Computed values

orthorhombic C1 Ga1 V3 [Cmcm], dilute-limit Nb incorporation | r²SCAN | enthalpy of solution of Nb: -0.01 eV | solution energy of Nb at the solubility limit: 0.32 eV | Nb solute misfit volume ΔV: 4.7 Å³